Simulation summary

Al2MgBa2O6 (R-3m, No. 166); r2SCAN meta-GGA; directionally averaged hole effective mass (harmonic mean) 1.234 m_e; max. Γ phonon freq. (computed cell) 913.6 cm^-1
Cs3HF2 (P-3m1, No. 164); r2SCAN meta-GGA (remark: doubtful); directionally averaged hole effective mass (harmonic mean) 8.958 m_e
HgBaF4 (P4/mmm, No. 123); r2SCAN meta-GGA (remark: doubtful); directionally averaged hole effective mass (harmonic mean) 2.129 m_e
LiAlS2 (P-4m2); GAM (remark: doubtful); directionally averaged hole effective mass (harmonic mean) 1.384 m_e
SnBaSSe (Pmm2, No. 25); LMBJ; directionally averaged hole effective mass (harmonic mean) 0.278 m_e
ordered Mg0.75Zn0.25Se (P4/mmm, No. 123); LAK (remark: doubtful); directionally averaged hole effective mass (harmonic mean) 0.514 m_e
Na2FrAsS4 (I-42m, No. 121); DFT (PBEsol); directionally averaged hole effective mass (harmonic mean) 1.259 m_e; Hill-averaged shear modulus GH 8.85 GPa; E_Hill 23.53 GPa; elastic stiffness c11 45.09 GPa; elastic stiffness c12 21.27 GPa
Ti2Ge3C5 (R3m, No. 160); DFT (PBEsol); directionally averaged hole effective mass (harmonic mean) 0.516 m_e; Hill-averaged shear modulus GH 90.10 GPa; E_Hill 231.1 GPa; elastic stiffness c11 328.8 GPa; elastic stiffness c12 104.3 GPa
Sr6As3ICl2 (C2/m); TM; directionally averaged hole effective mass (harmonic mean) 0.638 m_e; excess enthalpy over a mechanical mixture of R-3m Sr2AsCl and R-3m Sr2AsI 16.44 meV atom⁻¹
RhBaO6I (P312, No. 149); SCAN+rVV10; directionally averaged hole effective mass (harmonic mean) 3.697 m_e
La2YScO6 (P-6m2); r2SCAN meta-GGA; directionally averaged hole effective mass (harmonic mean) 1.593 m_e; max. Γ phonon freq. (computed cell) 646.5 cm^-1; excess enthalpy over a mechanical mixture of P-6m2 LaYO3 and P-6m2 LaScO3 16.92 meV atom⁻¹
MgSc2O4 (Imma); r2SCAN+D3(BJ)-ATM (remark: doubtful); directionally averaged hole effective mass (harmonic mean) 2.786 m_e
Ca2MgS3 (P-3m1); DFT (PBEsol); directionally averaged hole effective mass (harmonic mean) 0.502 m_e; Hill-averaged shear modulus GH 42.58 GPa; E_Hill 105.3 GPa; elastic stiffness c11 119.3 GPa; elastic stiffness c12 38.47 GPa
Ag2MgSiSSe3 (Cm, No. 8); MS2; directionally averaged hole effective mass (harmonic mean) 0.842 m_e
KBa2BiO5 (Immm); HLE17 (remark: doubtful); directionally averaged hole effective mass (harmonic mean) 4.884 m_e
Hg2SnRb2Te4 (C2/m, No. 12); DFT (PBEsol) (remark: doubtful: the gap is so narrow that the bands may be inverted); directionally averaged hole effective mass (harmonic mean) 0.651 m_e